Computed values

Calculations on rhombohedral NaVF3 (R-3, no. 148) with r2SCAN+U yield a formation energy of -2.98 eV per atom. With r2SCAN+U, we obtain for tetragonal ZnFe2O4 (I-42d, no. 122) a formation energy of -1.64 eV per atom. Experiment gives ZnFe2O4 (franklinite, Fd-3m) a formation enthalpy of -1188.1 kJ/mol, or -1.7591 eV/atom (298.15 K). With r2SCAN, we obtain for orthorhombic KCuSc2S4 (Cmcm, no. 63) a formation energy of -1.77 eV per atom. Calculations on SrCd(O2)2 (I41/a) with HSE06 yield a formation energy of -1.12 eV per atom. Calculations on tetragonal NiHf2Te2 (I4/mmm, no. 139) with r2SCAN+rVV10 yield a formation energy of -0.54 eV per atom. Calculations on Ba2SrI3Br3 (P-6) with r2SCAN+rVV10 yield a formation energy of -2.30 eV per atom. Calculations on orthorhombic CaNiRu2B2 (Cmmm, no. 65) with r2SCAN yield a formation energy of -0.37 eV per atom. Calculations on CaCO3-IIIb with r2SCAN yield a formation energy of -2.43 eV per atom. Experiment gives CaCO3 (marble (calcite), R-3c) a formation enthalpy of -1207 kJ/mol, or -2.502 eV/atom (298 K).